Calculated properties

formula, symmetry, theory, result
Zn₃CdSi₄As₈, "C2, monoclinic", PBE0, computed band gap Eg 2.4 eV
NaCaLaF6, P3, HSE06, computed largest gap near EF 9.563 eV; computed HOMO-LUMO gap 9.563 eV